Formula, Symmetry, Case, Theory, Remark, Result
CPb9, I-4, -, DFT-PBEsol, -, density of states within about 0.2 eV of the Fermi level 0.572 states/eV per atom
Fe₇CoNi₆, "P4/mmm, tetragonal", -2.4% uniaxial strain along [001], DFT-PBEsol, -, lattice constant a 2.491 Å; lattice constant c 24.14 Å; density 8.893 g/cm³; mean distance to the nearest neighbour 2.462 Å; shortest distance from Co to its first shell of neighbours 2.449 Å; longest distance from Co to its first shell of neighbours 2.491 Å
Li₂SmNd, "Fm-3m, cubic", -, DFT-PBEsol, -, net magnetic moment 2.9 μB per atom
InAlN2, Pmc21, -, DFT-PBEsol, without LO-TO splitting, highest zone-center phonon frequency 708 cm⁻¹